DFT results

[DFT-PBEsol] Al3B5N8 (Cm): m_e* = 0.42 m₀
[DFT-PBE] Cu3VSe2S2 (Cmm2) (remark: doubtful): m_e* = 1.64 m₀